DFT results

According to DD-r²SCANH with spin-orbit coupling, trigonal As2 Sr1 Zn2 (space group P-3m1) has a DD-r²SCANH E_g(min. direct) − E_g(fundamental) of 0.00 eV.

According to r²SCAN+rVV10, a (21-30)-oriented hexagonal Sc6 Te2 Zn1 surface (space group P-62m) has a surface energy σ of 1.22 J m-2.